Crystal  Case  Functional  Remark  Electron-impact ionization rate coefficient (Maxwellian electrons, kT = 2 eV) [m³/s]  Electron-impact ionization rate coefficient (Maxwellian electrons, kT = 3 eV) [m³/s]  Electron-impact ionization rate coefficient (Maxwellian electrons, kT = 5 eV) [m³/s]  Electron-impact ionization rate coefficient (Maxwellian electrons, kT = 10 eV) [m³/s]
gaseous WS2  name: tungsten disulfide  binary-encounter-Bethe (BEB) theory on Hartree-Fock orbitals with an ωB97M-V threshold  not checked against measurements; Hartree-Fock's electronic state may differ from DFT's; a ground state's spin is unsure  6.1e-16  4.3e-15  2.4e-14  1.1e-13
gaseous ZrCl3(Me-amd)  name: trichloro(N,N'-dimethylacetamidinato)zirconium  binary-encounter-Bethe (BEB) theory on Hartree-Fock orbitals with an ωB97M-V threshold  not checked against measurements; Hartree-Fock's electronic state may differ from DFT's  5e-16  4.4e-15  3.1e-14  1.7e-13
gaseous NbOBr2  name: dibromooxoniobium  binary-encounter-Bethe (BEB) theory on Hartree-Fock orbitals with an ωB97M-V threshold  not checked against measurements; Hartree-Fock's electronic state may differ from DFT's  3e-16  2.6e-15  1.8e-14  9.2e-14
gaseous Cu(OAc)2  name: bis(acetato)copper  binary-encounter-Bethe (BEB) theory on Hartree-Fock orbitals with an ωB97M-V threshold  not checked against measurements; its ionization threshold is unsure; Hartree-Fock's electronic state may differ from DFT's  1.1e-16  1.3e-15  1.1e-14  7.7e-14
gaseous WF5(OSiMe3)  name: pentafluoro(trimethylsiloxo)tungsten  binary-encounter-Bethe (BEB) theory on Hartree-Fock orbitals with an ωB97M-V threshold  not checked against measurements; Hartree-Fock's electronic state may differ from DFT's  1.3e-16  1.5e-15  1.4e-14  9.4e-14
gaseous Nb(NtBu)(OH)3  name: (tert-butylimido)trihydroxoniobium  binary-encounter-Bethe (BEB) theory on Hartree-Fock orbitals with an ωB97M-V threshold  not checked against measurements; Hartree-Fock's electronic state may differ from DFT's  4.2e-16  3.4e-15  2.3e-14  1.3e-13
gaseous ClO2F  name: fluorodioxochlorine  binary-encounter-Bethe (BEB) theory on Hartree-Fock orbitals with an ωB97M-V threshold  not checked against measurements  1.9e-17  2.7e-16  2.9e-15  2.3e-14
gaseous GaMeCl2  name: dichloro(methyl)gallium  binary-encounter-Bethe (BEB) theory on Hartree-Fock orbitals with an ωB97M-V threshold  not checked against measurements  1.7e-16  1.8e-15  1.4e-14  7.7e-14
gaseous MoSF4  name: tetrafluorosulfidomolybdenum  binary-encounter-Bethe (BEB) theory on Hartree-Fock orbitals with an ωB97M-V threshold  not checked against measurements; Hartree-Fock's electronic state may differ from DFT's  7.3e-17  8.1e-16  7e-15  4.7e-14
gaseous AsHI  name: hydridoiodoarsenic  binary-encounter-Bethe (BEB) theory on Hartree-Fock orbitals with an ωB97M-V threshold  not checked against measurements  5.9e-16  4e-15  2.2e-14  9.1e-14
gaseous InMe3(NH3)  name: amminetrimethylindium  binary-encounter-Bethe (BEB) theory on Hartree-Fock orbitals with an ωB97M-V threshold  not checked against measurements  7.4e-16  4.8e-15  2.6e-14  1.2e-13
gaseous CHF3  name: trifluoromethane  binary-encounter-Bethe (BEB) theory on Hartree-Fock orbitals with an ωB97M-V threshold  not checked against measurements; its ionization threshold is unsure  5.8e-18  1.1e-16  1.6e-15  1.5e-14
gaseous Hf(NEt2)4  name: tetrakis(diethylamido)hafnium  binary-encounter-Bethe (BEB) theory on Hartree-Fock orbitals with an ωB97M-V threshold  not checked against measurements; Hartree-Fock's electronic state may differ from DFT's  1.6e-15  1.1e-14  6.9e-14  3.6e-13
gaseous HfF2(NH2)  name: amidodifluorohafnium  binary-encounter-Bethe (BEB) theory on Hartree-Fock orbitals with an ωB97M-V threshold  not checked against measurements; Hartree-Fock's electronic state may differ from DFT's  4.6e-16  2.4e-15  1.2e-14  5.4e-14
gaseous Ti(NH2)2(NMe2)  name: diamido(dimethylamido)titanium  binary-encounter-Bethe (BEB) theory on Hartree-Fock orbitals with an ωB97M-V threshold  not checked against measurements; Hartree-Fock's electronic state may differ from DFT's  9.6e-16  5.1e-15  2.6e-14  1.2e-13
gaseous Zn(NEt2)2  name: bis(diethylamido)zinc  binary-encounter-Bethe (BEB) theory on Hartree-Fock orbitals with an ωB97M-V threshold  not checked against measurements  1.3e-15  7.5e-15  4.1e-14  2e-13
gaseous Al(NH2)3  name: triamidoaluminium  binary-encounter-Bethe (BEB) theory on Hartree-Fock orbitals with an ωB97M-V threshold  not checked against measurements  3.9e-16  2.8e-15  1.6e-14  7.8e-14
gaseous InMe2(NHMe)  name: dimethyl(methylamido)indium  binary-encounter-Bethe (BEB) theory on Hartree-Fock orbitals with an ωB97M-V threshold  not checked against measurements  6.2e-16  4e-15  2.3e-14  1.1e-13
gaseous C5F10O  name: perfluoro(3-methyl-2-butanone)  binary-encounter-Bethe (BEB) theory on Hartree-Fock orbitals with an ωB97M-V threshold  not checked against measurements  3.1e-17  4.3e-16  5.3e-15  5.1e-14
gaseous Rh(CO)(NO)  name: carbonyl(nitrosyl)rhodium  binary-encounter-Bethe (BEB) theory on Hartree-Fock orbitals with an ωB97M-V threshold  not checked against measurements; its ionization threshold is unsure; Hartree-Fock's electronic state may differ from DFT's  3.9e-16  2.6e-15  1.5e-14  7.2e-14
gaseous RuH(CO)  name: carbonylhydridoruthenium  binary-encounter-Bethe (BEB) theory on Hartree-Fock orbitals with an ωB97M-V threshold  not checked against measurements; Hartree-Fock's electronic state may differ from DFT's  4.3e-16  2.8e-15  1.6e-14  7e-14
gaseous Sn(NMe2)2  name: bis(dimethylamido)tin  binary-encounter-Bethe (BEB) theory on Hartree-Fock orbitals with an ωB97M-V threshold  not checked against measurements  1e-15  6.2e-15  3.2e-14  1.5e-13
gaseous SbH2(OEt)  name: ethoxodihydridoantimony  binary-encounter-Bethe (BEB) theory on Hartree-Fock orbitals with an ωB97M-V threshold  not checked against measurements  3e-16  2.4e-15  1.6e-14  8.3e-14
gaseous GeCl2  name: germanium dichloride  binary-encounter-Bethe (BEB) theory on Hartree-Fock orbitals with an ωB97M-V threshold  not checked against measurements  2.1e-16  1.9e-15  1.4e-14  7.1e-14
gaseous GaH3(AsH3)  name: (arsine)trihydridogallium  binary-encounter-Bethe (BEB) theory on Hartree-Fock orbitals with an ωB97M-V threshold  not checked against measurements  3.1e-16  2.5e-15  1.6e-14  7.5e-14
gaseous S2F10  name: disulfur decafluoride  binary-encounter-Bethe (BEB) theory on Hartree-Fock orbitals with an ωB97M-V threshold  not checked against measurements; its ionization threshold is unsure  1.3e-17  2.4e-16  3.6e-15  3.8e-14
gaseous BMe(OEt)  name: ethoxo(methyl)boron  binary-encounter-Bethe (BEB) theory on Hartree-Fock orbitals with an ωB97M-V threshold  not checked against measurements  4.9e-16  2.7e-15  1.5e-14  7.6e-14
gaseous ZnCl2  name: zinc dichloride  binary-encounter-Bethe (BEB) theory on Hartree-Fock orbitals with an ωB97M-V threshold  not checked against measurements  1.4e-16  1.5e-15  1.1e-14  6e-14
gaseous SnCl3(OMe)  name: trichloro(methoxo)tin  binary-encounter-Bethe (BEB) theory on Hartree-Fock orbitals with an ωB97M-V threshold  not checked against measurements  2.2e-16  2.3e-15  1.8e-14  1e-13
gaseous Al(allyl)2  name: bis(allyl)aluminium  binary-encounter-Bethe (BEB) theory on Hartree-Fock orbitals with an ωB97M-V threshold  not checked against measurements  1.4e-15  7.3e-15  3.4e-14  1.5e-13
gaseous GeOBr2  name: dibromooxogermanium  binary-encounter-Bethe (BEB) theory on Hartree-Fock orbitals with an ωB97M-V threshold  not checked against measurements  2.5e-16  2.3e-15  1.6e-14  8.3e-14
gaseous Mn(O2CH)  name: (formato)manganese  binary-encounter-Bethe (BEB) theory on Hartree-Fock orbitals with an ωB97M-V threshold  not checked against measurements; Hartree-Fock's electronic state may differ from DFT's  5.3e-16  2.7e-15  1.2e-14  5.4e-14